Within RPBE on rescaled r2SCAN geometries, an isolated 0.76 nm thick (110) slab of copper (Fm-3m) (thickness: 6 atomic layers, top-side adsorbate: ordered F at 5.5 atoms/nm², temperature: 300 K, transport direction: [001]) (remark: not checked against measurements) is found to have a ballistic Landauer conductance per unit width at μ − E_F = -0.2 eV of 6.62 G₀/nm, a ballistic Landauer conductance per unit width at μ − E_F = -0.1 eV of 7.21 G₀/nm, a ballistic Landauer conductance per unit width at μ − E_F = +0.1 eV of 8.15 G₀/nm and a ballistic Landauer conductance per unit width at μ − E_F = +0.2 eV of 7.38 G₀/nm.
An isolated 0.5 nm thick (100) slab of tantalum monophosphide (I41md) (conduction along [010] at 300 K, 3 atomic planes thick) was studied in PBEsol on rescaled r2SCAN geometries (remark: not checked against measurements), where its ballistic Landauer conductance per unit width at μ − E_F = -0.2 eV equals 2.70 G₀/nm, its ballistic Landauer conductance per unit width at μ − E_F = -0.1 eV equals 3.06 G₀/nm, its ballistic Landauer conductance per unit width at μ − E_F = +0.1 eV equals 3.76 G₀/nm and its ballistic Landauer conductance per unit width at μ − E_F = +0.2 eV equals 3.65 G₀/nm.
An isolated 1.7 nm thick (001) slab of titanium disilicide (Fddd) (lattice parameters ordered a < b < c, thickness 8 atomic layers, top face covered with an ordered layer of adsorbed nitrogen at 5.1 atoms/nm², [1-10] transport at 300 K) was studied in r2SCAN (remark: not checked against measurements; magnetic here, unlike the bulk, perhaps spuriously; functionals differ widely on its moments), where its conductance per unit width in the ballistic limit equals 9.34 G₀/nm, its Sharvin conductance per unit area equals 0.424 ×10¹⁵ S/m², its ballistic conductance per unit area normalised by its bulk value equals 0.682, its CRTA conductivity divided by the bulk value at identical τ equals 0.464, its majority-spin ballistic conductance fraction G_maj/(G_maj + G_min) equals 49 % and its G_bal/G_bal,clean along the same crystal direction equals 0.912.
Within RPBE on rescaled r2SCAN geometries, an isolated 0.59 nm thick (001) slab of niobium monoarsenide (I41md) (4 atomic planes, different top and bottom terminations (top: Nb), ordered array of 8.3 O adatoms per nm² on the upper surface, at 300 K, current flow in the better-conducting in-plane ⟨100⟩ direction) (remark: not checked against measurements) is found to have a ballistic Landauer conductance per unit width at μ − E_F = -0.2 eV of 3.09 G₀/nm, a ballistic Landauer conductance per unit width at μ − E_F = -0.1 eV of 3.62 G₀/nm, a ballistic Landauer conductance per unit width at μ − E_F = +0.1 eV of 3.90 G₀/nm and a ballistic Landauer conductance per unit width at μ − E_F = +0.2 eV of 3.99 G₀/nm.